Simulation summary

Calculations on the (0 0 1) surface of MoO3 (molybdenum(VI) oxide) (P2_12_12_1) with the study of adsorption in HSE06 (starting from r²SCAN's structures) yield a H adsorption energy (HSE06) of -1.04 eV.
With the study of adsorption in HSE06 (starting from r²SCAN's structures), we obtain for the (3 3 1) surface of IrPd6Au2Zn9 (Cmmm) a H adsorption energy (HSE06) of -0.91 eV, a S adsorption energy (HSE06) of -1.16 eV and an E_ads(H) − E_ads(S) (HSE06) of 0.25 eV.
With the study of adsorption in HSE06 (starting from r²SCAN+rVV10's structures), we obtain for the (0 1 0) surface of Sc3RhS6 (C2/c) a H adsorption energy (HSE06) of 1.08 eV.